First-principles data

Q: What does PBEsol+D3(BJ) give for Ag4BC (P4/mmm, no. 123)?
A: The near-Fermi-level density of states (DOS, window half-width ≈ 0.4 eV) is 0.477 states/eV per atom.

Task: estimate the HSE06 result for hcp Ag (P63/mmc).
Answer: near-Fermi-level density of states (DOS, window half-width ≈ 0.4 eV) 0.235 states/eV per atom